Simulation summary

PBEsol run on rock-salt ytterbium monoselenide, (001) biaxial strain, ε = +3% finished: density = 8.159 g/cm3, average nearest-neighbor distance ⟨d_NN⟩ = 2.880 Å
HSE06@PBE run on SiO2 (P6222), -3.6% uniaxial strain along [1-100], other dimensions held finished: calculated band gap E_g = 7.52 eV [lab value: unstrained SiO2 (phase not stated): band gap 8.8 eV]
LDA run on SnGe (No. 186) finished: lowest optical-branch frequency at the BZ center (negative for an imaginary mode) = 39.87 cm^-1
PBE run on PbCaHf2O6 (P4/mmm) finished: calculated E_g^dir = 3.365 eV
r²SCAN run on Sn4PbSi3 (Pmm2), on the lattice of Sn4GeSi3 finished: average nearest-neighbor distance ⟨d_NN⟩ = 2.552 Å, mean bond length between the Pb site and its 4 nearest neighbours = 2.772 Å
PBE+D3(BJ) run on In2SbBi (P4mm), at 6 GPa finished: density of states at the Fermi energy = 0.382 states/eV per atom
PBEsol run on ReCoGe2 (P21), on the lattice of ReCoSi2 finished: DOS near E_F (about ±0.2 eV) = 0.423 states/eV per atom
PBEsol run on Co4GeSi3 (No. 146), (0001) biaxial strain, ε = -0.75% finished: calculated band gap E_g = 0.00 eV